Computed values

Calculations on an I_Cl center in Br2ClCs4H (P2/m) (substitution level 1/4) with SevenNet-l3i5+D3(BJ) (machine-learned potential) yield a substitution energy E_sub of 0.90 eV.
Calculations on a neutral V_In center (site 1 of 2) in ordered Y3In0.75Al0.25 (P4/mmm) (32-atom supercell, referenced to the pure elements) with r2SCAN+D3(BJ) yield a formation energy of 4.32 eV.
Calculations on AcBrFI (R3m) with HSEsol yield a calculated lowest direct band-gap energy E_dir of 4.499 eV.
With PBEsol, we obtain for a Ge_O center in ceria (cerium dioxide) (Fm-3m) (substitution level 1/32) a unit-cell parameter a of 5.485 Å, a mean dopant-site bond length (CN = 4) of 2.066 Å and a relative change in volume per atom of 4.813 %.